Crystal & Symmetry & Method & Result \\
\hline
Ca$_2$NiAl$_4$Ge$_2$ & No. 139 & DFT-r2SCAN & occupation n_3d per Ni atom 8.9; mean energy of the filled nickel 3d states measured from the Fermi level -2.97 eV; occupation n_3p per Al atom 2.2; mean energy of the filled aluminum 3p states measured from the Fermi level -4.29 eV; occupation n_4s per Ge atom 1.5; mean energy of the filled germanium 4s states measured from the Fermi level -8.79 eV \\
La2O2(SeO3) & Pc & DFT-r2SCAN & occupation n_2p per O atom 4.8; centroid of the occupied O 2p PDOS (E$_{VBM}$ = 0) -2.18 eV \\
HfZr2Ni2Pd2Sb4 & Pm & DFT-r2SCAN & occupation n_5d per Hf atom 3.0; mean energy of the filled hafnium 5d states measured from the Fermi level -2.86 eV; occupation n_4d per Zr atom 3.2; mean energy of the filled zirconium 4d states measured from the Fermi level -2.60 eV; occupation n_3d per Ni atom 8.9; mean energy of the filled nickel 3d states measured from the Fermi level -2.26 eV \\
La$_2$Y$_3$Pt$_4$ & No. 14 & DFT-r2SCAN & occupation n_5d per Pt atom 9.0; mean energy of the filled platinum 5d states measured from the Fermi level -3.59 eV \\
LaAuPb & P63/mmc & DFT-r2SCAN & occupation n_6s per Pb atom 1.5; mean energy of the filled lead 6s states measured from the Fermi level -9.08 eV; occupation n_6p per Pb atom 3.1; mean energy of the filled lead 6p states measured from the Fermi level -2.31 eV \\
La$_2$Ni$_4$Ga$_3$ & No. 64 & DFT-r2SCAN & occupation n_5d per La atom 2.4; mean energy of the filled lanthanum 5d states measured from the Fermi level -2.81 eV; occupation n_4f per La atom 0.2; mean energy of the filled lanthanum 4f states measured from the Fermi level -1.81 eV; occupation n_3d per Ni atom 8.9; mean energy of the filled nickel 3d states measured from the Fermi level -2.00 eV \\
La$_3$SbO$_7$ & No. 2 & DFT-r2SCAN & occupation n_5p per Sb atom 1.1; centroid of the occupied Sb 5p PDOS (E$_{VBM}$ = 0) -3.97 eV; occupation n_2p per O atom 4.9; centroid of the occupied O 2p PDOS (E$_{VBM}$ = 0) -1.53 eV \\
NH$_4$Fe(HCO$_2$)Cl$_2$ & No. 15 & r2SCAN+U+rVV10 & occupation n_2p per C atom 1.9; centroid of the occupied C 2p PDOS (E$_{VBM}$ = 0) -7.34 eV; occupation n_2p per O atom 4.8; centroid of the occupied O 2p PDOS (E$_{VBM}$ = 0) -4.86 eV; occupation n_3p per Cl atom 5.7; centroid of the occupied Cl 3p PDOS (E$_{VBM}$ = 0) -2.63 eV \\
EuV$_2$O$_6$ & No. 12 & DFT-r2SCAN & occupation n_2p per O atom 4.8; mean energy of the filled oxygen 2p states measured from the Fermi level -4.74 eV \\
Mg$_4$Ag$_5$Ga$_2$ & No. 10 & DFT-r2SCAN & occupation n_4d per Ag atom 9.9; mean energy of the filled silver 4d states measured from the Fermi level -5.25 eV; occupation n_4s per Ga atom 1.4; mean energy of the filled gallium 4s states measured from the Fermi level -6.59 eV; occupation n_4p per Ga atom 3.0; mean energy of the filled gallium 4p states measured from the Fermi level -3.44 eV \\
Zr$_3$NiPd$_3$As$_4$ & No. 6 & DFT-r2SCAN & occupation n_4d per Zr atom 3.1; mean energy of the filled zirconium 4d states measured from the Fermi level -2.96 eV; occupation n_3d per Ni atom 8.9; mean energy of the filled nickel 3d states measured from the Fermi level -2.03 eV; occupation n_4d per Pd atom 9.2; mean energy of the filled palladium 4d states measured from the Fermi level -3.72 eV \\
Ba$_7$BiS$_5$ & No. 63 & r2SCAN+rVV10 & occupation n_5p per Ba atom 6.0; mean energy of the filled barium 5p states measured from the Fermi level -14.27 eV; occupation n_6s per Bi atom 1.8; mean energy of the filled bismuth 6s states measured from the Fermi level -10.10 eV; occupation n_6p per Bi atom 4.9; mean energy of the filled bismuth 6p states measured from the Fermi level -1.64 eV \\
La$_5$PdBi$_2$ & No. 62 & r2SCAN+rVV10 & occupation n_5d per La atom 2.1; mean energy of the filled lanthanum 5d states measured from the Fermi level -1.73 eV; occupation n_4f per La atom 0.1; mean energy of the filled lanthanum 4f states measured from the Fermi level -1.56 eV; occupation n_4d per Pd atom 9.1; mean energy of the filled palladium 4d states measured from the Fermi level -3.61 eV \\
PtSnS & Pca21 & DFT-r2SCAN & occupation n_3p per S atom 4.6; centroid of the occupied S 3p PDOS (E$_{VBM}$ = 0) -3.69 eV \\
C$_{12}$H$_{10}$Cl$_2$N$_2$ & No. 14 & r2SCAN+rVV10 & occupation n_3p per Cl atom 5.1; centroid of the occupied Cl 3p PDOS (E$_{VBM}$ = 0) -2.50 eV \\
TlPrMo$_2$O$_8$ & No. 60 & DFT-r2SCAN & occupation n_4d per Mo atom 3.4; centroid of the occupied Mo 4d PDOS (E$_{VBM}$ = 0) -3.99 eV; occupation n_2p per O atom 4.7; centroid of the occupied O 2p PDOS (E$_{VBM}$ = 0) -2.27 eV \\
CaTaBO$_5$ & No. 15 & DFT-r2SCAN & occupation n_5d per Ta atom 2.4; centroid of the occupied Ta 5d PDOS (E$_{VBM}$ = 0) -3.87 eV; occupation n_2p per B atom 1.0; centroid of the occupied B 2p PDOS (E$_{VBM}$ = 0) -4.75 eV; occupation n_2p per O atom 5.0; centroid of the occupied O 2p PDOS (E$_{VBM}$ = 0) -2.42 eV \\
Y$_4$FeGa$_6$Ge$_6$ & No. 229 & DFT-r2SCAN & occupation n_4d per Y atom 2.3; mean energy of the filled yttrium 4d states measured from the Fermi level -3.22 eV; occupation n_3d per Fe atom 6.8; mean energy of the filled iron 3d states measured from the Fermi level -2.59 eV; occupation n_4s per Ga atom 1.1; mean energy of the filled gallium 4s states measured from the Fermi level -6.21 eV \\
CmTa$_2$O$_7$ & No. 12 & DFT-r2SCAN & Cm 6d orbital occupancy per atom 1.2; occupied Cm 6d band center relative to the Fermi level -3.41 eV; Cm 5f orbital occupancy per atom 6.9; occupied Cm 5f band center relative to the Fermi level -1.77 eV; occupation n_5d per Ta atom 2.3; mean energy of the filled tantalum 5d states measured from the Fermi level -4.19 eV \\
C22H32N2NiO10 & P1 & r2SCAN+rVV10 & occupation n_2p per C atom 2.7; centroid of the occupied C 2p PDOS (E$_{VBM}$ = 0) -5.34 eV; occupation n_2p per O atom 4.8; centroid of the occupied O 2p PDOS (E$_{VBM}$ = 0) -4.62 eV \\
ScRuPdAl & No. 99 & DFT-r2SCAN & occupation n_3d per Sc atom 1.8; mean energy of the filled scandium 3d states measured from the Fermi level -2.38 eV; occupation n_4d per Ru atom 7.6; mean energy of the filled ruthenium 4d states measured from the Fermi level -2.23 eV; occupation n_4d per Pd atom 9.3; mean energy of the filled palladium 4d states measured from the Fermi level -3.76 eV \\
Li$_4$Cu$_3$O$_6$ & No. 8 & DFT-r2SCAN & occupation n_3d per Cu atom 9.1; mean energy of the filled copper 3d states measured from the Fermi level -3.56 eV; occupation n_2p per O atom 5.2; mean energy of the filled oxygen 2p states measured from the Fermi level -3.71 eV \\
Na$_2$(OH)I & No. 11 & DFT-r2SCAN & occupation n_2p per O atom 5.2; centroid of the occupied O 2p PDOS (E$_{VBM}$ = 0) -2.44 eV; occupation n_1s per H atom 0.3; centroid of the occupied H 1s PDOS (E$_{VBM}$ = 0) -5.30 eV; occupation n_5p per I atom 5.7; centroid of the occupied I 5p PDOS (E$_{VBM}$ = 0) -1.72 eV \\
Cu$_{12}$Au$_3$Zn & No. 123 & DFT-r2SCAN & occupation n_3d per Cu atom 9.8; mean energy of the filled copper 3d states measured from the Fermi level -2.87 eV; occupation n_5d per Au atom 9.7; mean energy of the filled gold 5d states measured from the Fermi level -5.26 eV; occupation n_3d per Zn atom 10; mean energy of the filled zinc 3d states measured from the Fermi level -7.71 eV \\